First-principles data

Calculations on the (10-11) Al23V4 surface (space group P63/mmc, no. 194) (V-terminated, with Al beneath) with DFT (r2SCAN) yield a work function of 4.28 eV.
With DFT (r2SCAN), we obtain for the (001) As4Ba2Fe2OTi2 surface (space group I4/mmm, no. 139) (terminated by a half layer of Ba, with As and 2 Fe beneath) a work function of 1.05 eV.
Calculations on the (101) SrZn11 surface (space group I41/amd, no. 141) (terminated by a half layer of Zn, with 2 Zn beneath) with DFT (r2SCAN) yield a work function of 3.66 eV.
Calculations on the (001) IrSiSr surface (space group P4/nmm, no. 129) (Sr-terminated, with Si beneath) with r2SCAN+rVV10 yield a work function of 2.62 eV.
With DFT (r2SCAN), we obtain for the (001) CaBe2Ge2-type Ir2Si2Y surface (terminated by a half layer of Y, with Si beneath) a work function of 2.46 eV.
With DFT (r2SCAN), we obtain for the (010) epsilon-Au3In surface (AuIn-terminated, with 2 Au beneath) a work function of 4.32 eV.
With DFT (r2SCAN), we obtain for the (001) MnRh2Sc surface (space group P4/mmm, no. 123) (terminated by a half layer of Rh, with ScMn beneath) a work function of 3.83 eV.
Calculations on the (100) Hf4N5Ti surface (space group I4/m, no. 87) (terminated by a half layer of TiN, with HfN beneath) with DFT (r2SCAN) yield a work function of 2.87 eV.
Calculations on the (10-10) Sc8Se surface (space group P-62m, no. 189) (Sc-terminated, with Sc and Sc beneath) with DFT (r2SCAN) yield a work function of 3.32 eV.
Calculations on the (001) AlAu2InSr surface (space group P4/nmm, no. 129) (Au-terminated, with Sr beneath) with DFT (r2SCAN) yield a work function of 3.73 eV.
Calculations on the (010) Cu6S8Se4Sn3Zn3 surface (space group Cm, no. 8) (Cu6S6-terminated, with Zn3Sn3Se4S2 beneath) with DFT (r2SCAN) yield a work function of 5.64 eV.
Calculations on the (0001) Co3IrSc2 surface (space group R-3m, no. 166) (Sc-terminated, with Ir beneath) with DFT (r2SCAN) yield a work function of 3.60 eV.
Calculations on the (110) CCo2Mo4 surface (space group Fd-3m, no. 227) (Co-terminated, with 2 Mo beneath) with DFT (r2SCAN) yield a work function of 4.28 eV.
With DFT (r2SCAN), we obtain for the (0001) Au2Ba surface (space group P6/mmm, no. 191) (terminated by a half layer of Au, with Ba beneath) a work function of 4.14 eV.
With DFT (r2SCAN), we obtain for the (001) Mn11Pd21 surface (space group P4/mmm, no. 123) (Mn5Pd3-terminated, with 4 Pd beneath) a work function of 4.33 eV.
Calculations on the (100) surface of Sr2Ni4InSb3 (space group P-4m2) (ending in SrNi2InSb over SrNi2Sb2) with DFT (r2SCAN) yield a work function of 3.87 eV.
With DFT (r2SCAN), we obtain for the (100) BaGe5 surface (space group Imma, no. 74) (BaGe5-terminated, with BaGe5 beneath) a work function of 4.02 eV.
With DFT (r2SCAN), we obtain for the (100) surface of MnCoAl12 (space group Amm2) (ending in half a plane of Al over CoAl2) a work function of 4.40 eV.
With DFT (r2SCAN), we obtain for the (110) AuBe5-type HfNi5 surface (HfNi3-terminated, with 2 Ni beneath) a work function of 4.20 eV.
Calculations on the (0001) HfSe surface (space group P-6m2, no. 187) (terminated by a half layer of Se, with Hf beneath) with DFT (r2SCAN) yield a work function of 4.89 eV.
With DFT (r2SCAN), we obtain for the (010) surface of Ba5Mg2 (space group Ibam) (ending in Ba over Mg) a work function of 2.18 eV.
Calculations on the (0001) CuDySi surface (space group P63/mmc, no. 194) (CuSi-terminated, with Dy beneath) with DFT (r2SCAN) yield a work function of 5.05 eV.
Calculations on the (0001) BCo4Tb surface (space group P6/mmm, no. 191) (terminated by 3 Co, with TbB2 beneath) with DFT (r2SCAN) yield a work function of 4.53 eV.
With DFT (r2SCAN), we obtain for the (20-1) C5TaTi5 surface (space group C2/m, no. 12) (Ti-terminated, with TaC3 beneath) a work function of 3.80 eV.
With DFT (r2SCAN), we obtain for the (110) BCuTi surface (space group Cmcm, no. 63) (Ti-terminated, with Ti beneath) a work function of 3.82 eV.
With DFT (r2SCAN), we obtain for the (100) surface of Ti6Co7Al16 (space group Fm-3m) (ending in 4 Al over Ti4Co3) a work function of 3.96 eV.
With r2SCAN+rVV10, we obtain for the (010) surface of SrPd2Bi2 (space group P21/m) (ending in SrPd2Bi2 over SrPd2Bi2) a work function of 3.98 eV.
With DFT (r2SCAN), we obtain for the (01-15) surface of Ti2CO (space group R3m) (ending in Ti over TiC) a work function of 2.91 eV.
With DFT (r2SCAN), we obtain for the (20-1) C3Cr2Yb2 surface (space group C2/m, no. 12) (C-terminated, with Cr beneath) a work function of 4.21 eV.
With DFT (r2SCAN), we obtain for the (10-10) surface of GdAuSn (space group P63mc) (ending in half a plane of Gd over AuSn) a work function of 2.64 eV.
With DFT (r2SCAN), we obtain for the (10-10) YZn5 surface (space group P6/mmm, no. 191) (terminated by a half layer of Zn, with 2 Zn beneath) a work function of 4.39 eV.
Calculations on the (10-10) surface of Ni2ZrSb (space group P63/mmc) (ending in Ni2Zr over Ni2Zr) with DFT (r2SCAN) yield a work function of 4.11 eV.